DFT results

At the r2SCAN meta-GGA level, RhSCl (#216) (temperature: 300) shows a relative weight of four-phonon processes in the scattering of heat-conducting phonons at room temperature (r2SCAN Boltzmann transport) of 3 % and a r2SCAN BTE mean free path Λ_50 at 50% thermal conductivity accumulation at room temperature of 93.7 nm. According to r2SCAN meta-GGA, LiHgGaF6 (P-31c) (temperature: 300) has a relative weight of four-phonon processes in the scattering of heat-conducting phonons at room temperature (r2SCAN Boltzmann transport) of 11 % and a r2SCAN BTE mean free path Λ_50 at 50% thermal conductivity accumulation at room temperature of 14.8 nm.